Computed values

Formula	Symmetry	System	Theory	Density of electronic states g(E) within roughly 0.4 eV on either side of the Fermi level [states/eV per atom]
rhombohedral antimony	R3̄m	point defect Pb_{Sb}, doped with 12.5% lead and biaxially strained by -1% in the (0001) plane	LDA	0.350